Simulation summary

r²SCAN ΔSCF run on low-density a-InGaZnO4 model with ρ = 5.53 g·cm⁻³, O atom (neighbours Ga at 1.89 Å (which has 4 O), Ga at 1.90 Å (4 O), Ga at 1.97 Å (4 O); 3.83 Å from the defect) at an O vacancy (charge +2; the missing O was bonded to 2 In and 1 Ga; nearest metals In at 2.5 Å, Ga at 3.0 Å, In at 3.0 Å, Zn at 3.1 Å and In at 3.3 Å) (remark: not checked against measurements; a learned potential made the glass; without the cell's charged background, about 0.2 eV higher per unit of positive charge) finished: ΔBE(O 1s) relative to the O mean in the defect-free film = 0.63 eV
transition-state theory on optB88-vdW//r²SCAN+rVV10 run on amorphous Al2O3 with 7.2 OH per nm², MoO2Cl2 adsorbed on a full inhibitor layer of 1-octanethiol (bound by OctSH + OH* → C8H17S* + H2O; 4.5 per nm²), less one molecule per cell,, 1.11 nm² cell (remark: not checked against measurements; one patch of a glass that a learned potential made; the slab has a lower form; with estimated vibrations) finished: Arrhenius activation energy Ea,des for desorption of the intact molecule, T = 400 °C = 0.66 eV, base-10 logarithm of the rate constant for desorption of the intact molecule in s⁻¹ at 250 °C = 10.9, base-10 logarithm of the rate constant for desorption of the intact molecule in s⁻¹ at 400 °C = 12.3, base-10 logarithm of the rate constant for desorption of the intact molecule in s⁻¹ at 550 °C = 13.2